Within DFT-r2SCAN, double perovskite CdBa2TeO6 is found to have a compression modulus of 126 GPa. Re4HfY (#186) was studied in DFT-r2SCAN, where its compression modulus equals 244 GPa. AuTh2Nb3O12 (C2/c) was studied in DFT-r2SCAN, where its compression modulus equals 114 GPa. MgCoGe (P4/nmm) was studied in DFT-r2SCAN, where its compression modulus equals 90 GPa. Within r2SCAN+rVV10, Al4SbAs3 (#215) is found to have a compression modulus of 71 GPa. Within DFT-r2SCAN, Al2TlKAs4S10 (#1) is found to have a compression modulus of 19 GPa. AlCa3LiAs2Se2 (#10) was studied in r2SCAN+rVV10, where its compression modulus equals 55 GPa. Within DFT-r2SCAN, Pt12Ni12Si22BAs (#1) is found to have a compression modulus of 185 GPa. Mn2Co3Si (Cmmm) was studied in DFT-r2SCAN, where its compression modulus equals 210 GPa. AlFeLi2O4 (#20) was studied in r2SCAN+U, where its compression modulus equals 92 GPa. Within r2SCAN+rVV10, Sn4Cu4Sc3Na2 (#166) is found to have a compression modulus of 56 GPa. Within DFT-r2SCAN, Ru2NdP2 (#139) is found to have a compression modulus of 96 GPa. Al6GeTcSi16O48 (#1) was studied in r2SCAN+rVV10, where its compression modulus equals 57 GPa. Within DFT-r2SCAN, La5CsGe2Te4 (#164) is found to have a compression modulus of 40 GPa. Within r2SCAN+U, SrFe3P3O12 (#74) is found to have a compression modulus of 116 GPa. Within DFT-r2SCAN, Co2GeAs (Pmn21) is found to have a compression modulus of 175 GPa.